Computed values

1. single H adatom on monolayer MoTe2: transition-state theory on HSE06//r2SCAN+rVV10 with r2SCAN+rVV10's prefactor (remark: the same calculation in r2SCAN+rVV10 missed its lab check on barriers; the program warned about an electronic state) jump rate per path along the easiest diffusion direction at 25 °C 0.00082 s⁻¹, jump rate per path along the easiest diffusion direction at 100 °C 1.5 s⁻¹, jump rate per path along the easiest diffusion direction at 250 °C 8000 s⁻¹, jump rate per path along the easiest diffusion direction at 400 °C 930000 s⁻¹
2. single W adatom on the Cu(111) surface alloy with 25 at.% Ag in the outermost layer: transition-state theory on RPBE with r2SCAN+rVV10's prefactor (remark: not checked against measurements; the added element's arrangement is assumed) jump rate per path along the easiest diffusion direction at 25 °C 23000 s⁻¹, jump rate per path along the easiest diffusion direction at 100 °C 900000 s⁻¹, jump rate per path along the easiest diffusion direction at 250 °C 5.8e+07 s⁻¹, jump rate per path along the easiest diffusion direction at 400 °C 5.9e+08 s⁻¹
3. Ta/W(110) (single adatom, 1.5% biaxial tensile strain): transition-state theory on r2SCAN+rVV10 (remark: not checked against measurements) jump rate per path along the easiest diffusion direction at 25 °C 0.15 s⁻¹, jump rate per path along the easiest diffusion direction at 100 °C 59 s⁻¹, jump rate per path along the easiest diffusion direction at 250 °C 56000 s⁻¹, jump rate per path along the easiest diffusion direction at 400 °C 2.5e+06 s⁻¹
4. a single W adatom on Hf(0001): transition-state theory on r2SCAN+rVV10 with PBEsol's prefactor (remark: this method missed its lab check on barriers; functionals disagree on its spin; the slab's magnetism may be an artefact; only a scale, as the barrier is under 3 kT) jump rate per path along the easiest diffusion direction at 100 °C 1.1e+11 s⁻¹, jump rate per path along the easiest diffusion direction at 250 °C 2.4e+11 s⁻¹, jump rate per path along the easiest diffusion direction at 400 °C 3.8e+11 s⁻¹
5. single Sn adatom on the Rh(111) surface: transition-state theory on RPBE with PBEsol's prefactor (remark: the same calculation in r2SCAN+rVV10 missed its lab check on barriers) jump rate per path along the easiest diffusion direction at 25 °C 2.1e+10 s⁻¹, jump rate per path along the easiest diffusion direction at 100 °C 5e+10 s⁻¹
6. single Fe adatom on the Mg(0001) surface: transition-state theory on RPBE with r2SCAN+rVV10's prefactor (remark: the same calculation in r2SCAN+rVV10 missed its lab check on barriers; only a scale, as the barrier is under 3 kT) jump rate per path along the easiest diffusion direction at 25 °C 5.2e+11 s⁻¹, jump rate per path along the easiest diffusion direction at 100 °C 6.5e+11 s⁻¹, jump rate per path along the easiest diffusion direction at 250 °C 8.3e+11 s⁻¹, jump rate per path along the easiest diffusion direction at 400 °C 9.5e+11 s⁻¹
7. individual S atom on an uncovered RuAl(110) substrate: transition-state theory on RPBE with rev-vdW-DF2's prefactor (remark: the same calculation in r2SCAN+rVV10 missed its lab check on barriers) jump rate per path along the easiest diffusion direction at 25 °C 13 s⁻¹, jump rate per path along the easiest diffusion direction at 100 °C 2700 s⁻¹, jump rate per path along the easiest diffusion direction at 250 °C 1.2e+06 s⁻¹, jump rate per path along the easiest diffusion direction at 400 °C 3.3e+07 s⁻¹
8. single Cl adatom on the Ru(10-10) surface: transition-state theory on r2SCAN+rVV10 with PBEsol's prefactor (remark: this method missed its lab check on barriers; the slab's magnetism may be an artefact) jump rate per path along the easiest diffusion direction at 25 °C 600000 s⁻¹, jump rate per path along the easiest diffusion direction at 100 °C 1.3e+07 s⁻¹, jump rate per path along the easiest diffusion direction at 250 °C 4.3e+08 s⁻¹, jump rate per path along the easiest diffusion direction at 400 °C 3e+09 s⁻¹